DFT results

| Compound | Symmetry | System | Theory | Remark | E$_{form}$ [eV] |
|---|---|---|---|---|---|
| ZrTi2Pt9 | P4/mmm | neutral Pt vacancy (site 4 of 4), 24-atom cell, from the pure elements | PBEsol | - | 2.11 |
| Ga2TeS | - | neutral Ga vacancy (next to 1 Ga, 2 S and 1 Te) in a sheet, 32-atom cell, from the pure elements | SevenNet-0 (machine-learned potential) | - | 1.30 |
| Ta$_{4}$Co$_{3}$ | P6/mmm, No. 191 | neutral Ta vacancy (15-fold site), 28-atom cell, Co-rich growth conditions | HSE06 | doubtful: it includes the strain energy of another functional's geometry | 4.06 |
| Y$_{3}$ZrO | Pm$\bar{3}$m, No. 221 | neutral native Y interstitial, 40-atom supercell, elemental reference states | LAK | doubtful: it includes the strain energy of another functional's geometry | 4.95 |
| CoPdSi$_{4}$ | R$\bar{3}$m, No. 166 | neutral Co vacancy, 24-atom supercell, elemental reference states | OFR2 | doubtful: it includes the strain energy of another functional's geometry | 2.97 |
| Hf$_{6}$Ir$_{5}$Rh | P$\bar{1}$, No. 2 | neutral Ir vacancy (next to 7 Hf and 4 Ir), 24-atom supercell, elemental reference states | HSE06 | doubtful: it includes the strain energy of another functional's geometry | 2.67 |
| Hf$_{2}$Ti$_{4}$In$_{2}$C | I4/mmm, No. 139 | neutral native Hf interstitial, 36-atom supercell, elemental reference states | HSE06 | doubtful: it includes the strain energy of another functional's geometry | 4.58 |
| NiSbO$_{2}$ | C222$_{1}$, No. 20 | neutral O vacancy, 32-atom supercell, elemental reference states | r2SCAN+rVV10 | doubtful: it includes the strain energy of another functional's geometry | 3.12 |